{"compound": "ZrW2O8", "space_group": "No. 164", "system": "isolated sheet, 1-layer slab", "method": "HSE06+D3(BJ)", "remark": "doubtful: it includes the strain energy of another functional's geometry", "enthalpy of formation [eV per atom]": -2.30}
{"compound": "YScSb (100) surface", "space_group": "No. 129", "system": "film thickness 6.4 Å", "method": "DFT-PBEsol", "D(E) averaged from about 0.2 eV below to about 0.2 eV above EF [states/eV per atom]": 1.449}